First-principles data

indium zinc oxide (amorphous, 5 In per 1 Zn), O atom (bonded to 4 In; 2.41 Å from the defect) at interstitial H (charge -1; as H on metal; nearest metals In at 1.9 Å, In at 2.0 Å, In at 2.9 Å, Zn at 3.1 Å and Zn at 3.4 Å)
functional: DFT (r2SCAN)
remark: not checked against measurements; a learned potential made the glass; usually not the lowest form at this charge; without the cell's charged background, about 0.2 eV higher per unit of positive charge; with the core hole its sign may differ
initial-state chemical shift of the O 1s binding energy from its mean in the defect-free film: -0.04 eV
change in the atom's initial-state O 1s binding energy on introducing the defect: -0.26 eV

monoclinic HfO$_2$, defect pair of Sr incorporated on the Hf sublattice and interstitial Li (Sr$_{\mathrm{Hf}}$–Li$_{\mathrm{i}}$), charge -1, atom: O with 1 Li at 1.92 Å, 3 Hf at 2.15 to 2.24 Å and 1 Sr at 2.51 Å, 1.9 Å from the defect
functional: PBEsol ΔSCF on r²SCAN geometries
remark: such values missed their lab check
ΔE$_B$(O 1s) relative to the same site in the perfect lattice: -0.47 eV
O 1s core-level shift with respect to the site-averaged pristine bulk value: -0.23 eV

gaseous Sn(Me-amd)2, name: bis(N,N'-dimethylacetamidinato)tin
functional: G0W0@ωB97X-D3(BJ)//ωB97X-D3(BJ)
remark: not checked against measurements
binding energy of the occupied level numbered 8 from the HOMO, degenerate sets counted once: 13.3 eV
binding energy of the occupied level numbered 9 from the HOMO, degenerate sets counted once: 13.8 eV
binding energy of the occupied level numbered 10 from the HOMO, degenerate sets counted once: 14.2 eV
binding energy of the occupied level numbered 11 from the HOMO, degenerate sets counted once: 14.5 eV
binding energy of the occupied level numbered 12 from the HOMO, degenerate sets counted once: 15.3 eV
binding energy of the occupied level numbered 13 from the HOMO, degenerate sets counted once: 15.8 eV

Nb–O bond cleavage in NbO(OH)2-ONbO(OH)2 (a cluster model of Nb2O5) by F⁻ in aqueous solution, extra explicit waters: 3, etchant: 1 M, path: new group binds to the metal first
functional: ωB97M-V/SMD//B3LYP-D4
remark: this method missed its lab check; no saddle was found, so a constrained structure stands in for it; includes the metal's uptake of water; the metal may hold too few waters; forms with a further bridge, which can be much lower, were left out
relative free energy of TS2 at 25 °C (Nb-O cleavage, separated reactants taken as zero): -18.2 kJ/mol

gaseous Mo(C2H4)(CO), name: carbonyl(ethylene)molybdenum
functional: binary-encounter-Bethe (BEB) theory on G0W0 levels//ωB97X-D3(BJ)
remark: not checked against measurements; a ground state's spin is unsure
total electron-impact ionization cross section Q$_{ion}$(50 eV): 16.1 Å²
total electron-impact ionization cross section Q$_{ion}$(70 eV): 16.6 Å²
total electron-impact ionization cross section Q$_{ion}$(100 eV): 15.9 Å²
total electron-impact ionization cross section Q$_{ion}$(200 eV): 12.5 Å²
total electron-impact ionization cross section Q$_{ion}$(500 eV): 7.34 Å²
total electron-impact ionization cross section Q$_{ion}$(1000 eV): 4.44 Å²

interstitial H near the amorphous Al$_2$O$_3$/β-Ga$_2$O$_3$($\bar{2}$01) interface, z = 4.7 Å into a-Al$_2$O$_3$ (z = 0 at interface 1), nearest bonded atoms 1 O at q = +1 and 2 Al at q = -1
functional: HISS
remark: one site in one model; one charge is only metastable; its depth differs with its charge; the same calculation in HSE06 missed its lab check
(+1/0) charge transition level above the VBM of β-Ga$_2$O$_3$: 7.52 eV
(+1/-1) charge transition level above the VBM of β-Ga$_2$O$_3$: 5.80 eV

As$_2$Se$_3$ (amorphous), reaction As-Se + H2 → As-H + H-Se of one molecule with one As-Se bond, minimum over the sampled bonds of this type
functional: r²SCAN on r²SCAN+rVV10 geometries
remark: the same calculation in r2SCAN+rVV10 missed its lab check on reaction energies; a learned potential made the glass
net reaction energy E$_{rxn}$ (reference: molecule in vacuum and empty glass matrix, negative values favorable): 0.22 eV

a-InGaZnO$_4$ (cooling rate 3 K/ps), In atom (with a share of the trapped electrons; neighbours O at 2.26, 2.32, 2.33 and 2.51 Å; nearest metal Zn at 2.93 Å; 1.63 Å from the defect) at an O vacancy (charge 0; the missing O was bonded to 1 In, 1 Ga and 1 Zn; nearest metals Zn at 1.5 Å, In at 1.6 Å, Ga at 2.6 Å, Ga at 3.3 Å and In at 3.7 Å)
functional: LAK on r²SCAN geometries
remark: such values missed their lab check, which had only other elements; a learned potential made the glass
¹¹⁵In quadrupolar coupling constant C_Q: -253 MHz
EFG asymmetry parameter η: 0.31

(101) surface of α-cristobalite SiO$_2$ with 4.9 Q³ silanols/nm², band of the bend of OH bonded to Si (the lower in wavenumber of 2 such; one mode per cell) at the reacting site after the step O-SiMe3* + ZrCp(NMe2)3 → O-Zr(C5H5)(NMe2)2* + SiMe3(NMe2) (earlier: SiMe3(NMe2) binds at O-H and loses NMe2 as HNMe2), A$_{cell}$ = 1.6 nm²
functional: rev-vdW-DF2
remark: such values missed their lab check in r2SCAN+rVV10; the product may have lower forms
harm. freq.: 1036 cm^-1

galena (PbS) (Fm$\bar{3}$m), P incorporated on the S sublattice (P$_{\mathrm{S}}$), dopant-favourable growth limit, (Δμ_P, Δμ_S) = (-0.04, -1.31) eV with respect to the elements
functional: r²SCAN+rVV10 with HSE06 band edges + a hydrogenic model with r²SCAN's band mass
remark: not checked against measurements
E$_{form}$ at the VBM (q = 0): 0.65 eV

orthorhombic (Pca2_1) HfO$_2$(001) ferroelectric capacitor with Ti-terminated TiN(111) electrodes at zero bias, 8 cation planes thick, rock-salt TiN strained to fit the film, abrupt single-domain model, polarization counted from cubic fluorite, with 1/2 O added for each outermost cation at its top interface, at the top electrode
functional: TASK on r²SCAN+rVV10 geometries
remark: the same calculation in r2SCAN+rVV10 missed its lab check; includes any change in the interface's bonding
switching-induced shift of the electron injection barrier (P away from minus toward the electrode): 0.20 eV

acid hydrolysis of the Si–F bond in Si(OH)$_3$-F by aqueous H$_3$O⁺, explicit solvation by 2 further H2O, 1 mol dm⁻³ etchant, by an associative mechanism
functional: ωB97M-V/SMD//B3LYP-D4
remark: this method missed its lab check; the change with temperature is unreliable; probably too high, as the hydronium must stay beside the bond
largest free energy barrier at 80 °C measured from the reactants or any preceding minimum: 96.5 kJ/mol
log10 of the Eyring rate constant per bond (s⁻¹) at 80 °C and 1 M etchant: -1.4
largest free energy barrier at 160 °C measured from the reactants or any preceding minimum: 109.4 kJ/mol
log10 of the Eyring rate constant per bond (s⁻¹) at 160 °C and 1 M etchant: -0.2

Sb adatom on bare TaC(100)
functional: rev-vdW-DF2
remark: the same calculation in r2SCAN+rVV10 missed its lab check on barriers
lowest hopping diffusion barrier: 0.895 eV

gas-phase formation of MoH$_3$Cl and SiH$_3$Cl from MoH$_2$Cl$_2$ and SiH$_4$ via ligand exchange
functional: PW6B95-D3(BJ)//ωB97X-D3(BJ)
remark: not checked against measurements
enthalpy of reaction at 298 K: 68.3 kJ/mol

Nb–N bond cleavage in NbO(OH)2-NHNbO(OH)2 (a cluster model of an oxidized niobium nitride surface) by H3PO4 in aqueous solution, extra explicit waters: 3, etchant: 1 M, path: new group binds to the metal first
functional: ωB97M-V/C-PCM//B3LYP-D4
remark: this method missed its lab check; the metal has fewer neighbors than in many solids, so may react far more easily than its film; the metal may hold too few waters; ωB97M-V's barriers on metals are below measured ones; forms with a further bridge, which can be much lower, were left out
largest free energy barrier at 25 °C measured from the reactants or any preceding minimum: 29.3 kJ/mol
log10 of the Eyring rate constant per bond (s⁻¹) at 25 °C and 1 M etchant: 7.7

β-Ga$_2$O$_3$, defect pair of Zr incorporated on the Ga sublattice and a missing O atom (Zr$_{\mathrm{Ga}}$–V$_{\mathrm{O}}$), with the Ga site 6-coordinated by O (⟨d⟩ = 2.00 Å) and the O site 3-coordinated by Ga (⟨d⟩ = 1.87 Å), net spin moment 1 μ_B at q = +2, 0 μ_B at q = +1, q = +2 metastable
functional: HISS + one-dimensional multiphonon theory with HSE06 coupling
remark: one charge is never the lowest (negative U); the pair isn't bound at some charges; the host also self-traps holes; the repulsion is overstated; such values missed their lab check badly, and real capture can be far faster
direct multiphonon hole capture cross-section at 300 K, charge state +1: 1.5e-21 cm²

bare Ru(0001) surface, band of the skeletal bend at CH2 bonded to C and two Ru (mixed with the symmetric Ru-C stretch of CH2 bonded to C and two Ru; one mode per cell) at the reacting site after the step Et* → CH2=CH2* + H* (earlier: Et is adsorbed alone), A$_{cell}$ = 1.0 nm²
functional: r²SCAN+rVV10
remark: the product may have lower forms
contribution of the assigned motion to the band: 42 %

amorphous In-Ga oxide (In:Ga = 3:1), O atom (bonded to 4 In at 2.11 to 2.23 Å), defect-free, quenched sample 6
functional: LAK on r²SCAN geometries
remark: such values missed their lab check; a learned potential made the glass
¹⁷O NMR quadrupolar coupling parameter C_Q: 2.37 MHz

Ga_i in amorphous W$_{50}$Si$_{20}$N$_{30}$, relaxation started from the biggest holes in the network, averaged over sites
functional: DFT (r2SCAN)
remark: this method missed its lab check; a learned potential made the glass; the glass settled further at some sites; some hops don't start from their lowest state; single hops understate the barrier to diffusion
lowest barrier for a single hop: 1.66 eV
solution energy at the easiest hop's saddle against bulk Ga: 2.40 eV

hydrolytic cleavage of the silicon–oxygen bond of the SiO$_2$ model compound Si(OH)$_3$-OSi(OSiH$_3$)$_3$ by H2O in an aqueous medium, microsolvated by 3 additional waters, in pure water, associative channel
functional: PBE0-D3(BJ)/SMD//B3LYP-D4
remark: this method missed its lab check; in ωB97M-V/SMD it lies below a neighboring minimum, so is no barrier from that side
first transition-state free energy referenced to the reactants at infinite separation (silicon–oxygen bond formation, 25 °C): 51.9 kJ/mol
ΔG(separated reactants → TS2) at 25 °C (H transfer): 73.9 kJ/mol
Gibbs free energy of the fourth transition state (Si-O bond cleavage) relative to the separated reactants at 25 °C: 78.3 kJ/mol

interstitial Si near the interface of Si4O5N2 on Si(001), 4.4 Å into the amorphous Si4O5N2 from interface 1, bonded to 1 N + 1 O at charge +2, bonded to 1 H + 1 N + 1 O + 1 Si at charge 0
functional: hybrid DFT (HSE06)
remark: one site in one model; the defect moves or rebonds away from this site
net spin magnetic moment in charge state 0: 0.00 μ_B
shortest interatomic distance from the Si atom to a bonded neighbour, H, charge state 0: 1.472 Å
partial charge of the silicon atom from intrinsic atomic orbitals, charge state 0: 0.95 e

oxygen vacancy in amorphous In–Ta–O (In:Ta = 5:1), site-averaged
functional: HISS
remark: a learned potential made the glass; not checked against measurements
lowest vacancy hopping barrier for a single hop in the +2 charge state: 0.68 eV

ordered AlSb$_{0.75}$As$_{0.25}$ (P$\bar{4}$3m), interstitial P (P$_{\mathrm{i}}$), chemically ordered alloy
functional: DD-RSH-CAM
remark: a lower state may be missing; the guest may have taken a host atom's site; spin-orbit coupling matters here, and is left out; a charge may not be stable; this method missed its lab check
ε(+1/+3) − E$_v$: 0.26 eV
E$_c$ − ε(+1/+3): 1.21 eV

dissociation of adsorbed SiCl$_3$I into adsorbed SiCl$_3$ and I on the Co/Si-terminated CoSi$_2$(110) surface
functional: RPBE//rev-vdW-DF2
remark: the reactant is unbound in this method, so this means little
E$_a$ from the adsorbed reactant: 0.60 eV

amorphous phase of In-Ga-Zn-O with 1:3:2 cation stoichiometry, Ga atom (bonded to 5 O; 2.89 Å from the defect) at interstitial H (charge +1; as a hydroxyl; nearest metals Zn at 2.2 Å, Zn at 2.4 Å, In at 2.6 Å, Zn at 2.6 Å and Ga at 2.9 Å)
functional: LAK on r²SCAN geometries
remark: such values missed their lab check; a learned potential made the glass
nuclear quadrupole coupling constant C_Q of ⁷¹Ga: 32.4 MHz

splitting of adsorbed SiH$_3$N(C(CH$_3$)(NCH$_3$))(CH$_3$) into surface-bound SiH$_3$ and N,N'-dimethylacetamidinate fragments on the (111) face of nickel, Me-amd: N,N'-dimethylacetamidinate
functional: rev-vdW-DF2
remark: this method missed its lab check; it probably has a faster way to split; only an estimate, as no saddle converged; a reactant or product has no intact minimum
E$_{TS}$ − E(gas-phase reactant): -0.29 eV

α-AlF$_3$(01$\bar{1}$2), five-coordinated site, ligand transfer F* + AlCl(CH3)2 → CH3* + AlFCl(CH3), which hands CH3 to a top Al atom (originally bonded to 5 F; already with 1 CH3 in place of as many F), A = 1.92 nm² per surface cell
functional: r²SCAN+rVV10
remark: the ligand ends on another atom
C-Al separation in the product between the intended bonding partners: 3.83 Å

amorphous phase of In-Ga-Zn-O with 2:3:1 cation stoichiometry, O atom (neighbours Ga at 1.83 Å (which has 4 O), Zn at 1.89 Å (5 O), In at 2.16 Å (5 O); 2.97 Å from the defect) at an O vacancy (charge 0; the missing O was bonded to 2 In and 1 Ga; nearest metals Ga at 1.5 Å, In at 2.4 Å, In at 2.5 Å, Zn at 2.9 Å and Ga at 2.9 Å), spectral broadening 1 eV, measured ZnO peak used as the energy calibration standard
functional: r²SCAN with half a core hole
remark: such values missed their lab check; a learned potential made the glass
O K-edge absorption threshold (taken at a cross-section of 0.25 Mb): 531.92 eV
spectral centroid E$_c$ of the oxygen K-edge absorption in the range 528 to 548 eV: 538.62 eV
X-ray absorption peak energy E$_p$ (O K edge, 1st of 3 peaks): 535.5 eV
absorption peak position E$_{peak}$ at the O K edge (peak 2 of 3): 537.6 eV
energy of the 3rd of 3 absorption maxima at the oxygen K edge: 540.0 eV

MgCp2 adsorbed on bare InP(110), coverage 0.68 per nm², intact
functional: rev-vdW-DF2//r²SCAN+rVV10
remark: the same calculation in r2SCAN+rVV10 missed its lab check; partly dissociated, with a bond stretched by over 18%
E$_{ads}$ (negative for stable adsorption): -1.02 eV

vacuum-separated Hf$_{0.5}$Zr$_{0.5}$O$_2$ (111) slab containing 10 cation planes and constructed from the non-centrosymmetric orthorhombic structure (space group Pca2_1), polar axis along c, alternating Hf and Zr planes, 4 H$_2$O adsorbed on each surface and 1 H⁺ transferred from the positive to the negative surface per 45 Å² cell
functional: r²SCAN+rVV10
remark: not checked against measurements
diagonal component of the surface stress tensor along the 7.14 Å cell edge (tension positive): 1.70 N/m
surface stress in the in-plane direction orthogonal to the 7.14 Å edge of the surface cell (positive values tensile): 0.92 N/m
absolute in-plane shear surface stress parallel to the 7.14 Å cell edge: 0.09 N/m

gaseous LaEt2(OH), name: diethyl(hydroxo)lanthanum
functional: G0W0@ωB97X-D3(BJ)//ωB97X-D3(BJ)
remark: not checked against measurements
binding energy of the occupied level numbered 13 from the HOMO, degenerate sets counted once: 25.1 eV
binding energy of the occupied level numbered 14 from the HOMO, degenerate sets counted once: 29.1 eV

VN (P$\bar{6}$m2), vacancy-mediated Mn diffusion, substituting for V, as a complex with a vacant V site
functional: optB86b-vdW on r²SCAN geometries
remark: not checked against measurements
impurity–vacancy binding energy (positive if attractive): -0.08 eV